First-principles data

hexagonal La2O3, vacancy-silicon pair (V(La)–Si(La)), -1 charge state, S = 1/2, symmetry close to C1 | r²SCAN on HSE06 geometries (remark: this charge is never the stable one) | net spin on all the La atoms -0.02 electrons | net spin on all the O atoms 1.02 electrons | net spin on all the Si atoms 0.00 electrons
zircon-type ZrSiO4, lanthanum substituting for zirconium (La(Zr)), spin-1 center in the +1 charge state, symmetry close to C1 | PBEsol on HSE06 geometries (remark: the defect's images may have set the spin's place) | net spin on all the La atoms 0.01 electrons | net spin on all the O atoms 2.04 electrons | net spin on all the Si atoms -0.02 electrons | net spin on all the Zr atoms -0.04 electrons
monoclinic ZrO2 in P21/c, niobium-lanthanum pair (Nb(Zr)–La(Zr)), -1 charge state, S = 1/2, symmetry close to C1 | HSE | net spin on all the La atoms 0.00 electrons | net spin on all the Nb atoms 0.75 electrons | net spin on all the O atoms 0.20 electrons | net spin on all the Zr atoms 0.05 electrons